Simulation summary

| Formula | Space group | System | Method | Remark | Result |
|---|---|---|---|---|---|
| PbCd3S4 | Cm | Cl at the S position (Cl_S) (next to 3 Cd), 1 out of 16 | HSE06 hybrid DFT | - | computed largest eigenvalue gap in the neighborhood of the Fermi level 1.864 eV; computed electronic gap between occupied and empty levels 0.000 eV |
| Pt2CuAl6 | Immm | neutral Al-on-Pt antisite (Al_Pt), 36-atom supercell, elemental reference states | HSE06 hybrid DFT | doubtful: it includes the strain energy of another functional's geometry | E_form 2.99 eV |
| BaMg2AgGa | I4mm | (100) surface, 7.0 Å film | DFT (PBEsol) | - | surface energy 0.78 J m-2 |
| Y4PSe2S | P2/m | - | rev-vdW-DF2 | - | average DOS within approximately ±0.4 eV of the Fermi level 0.385 states/eV per atom |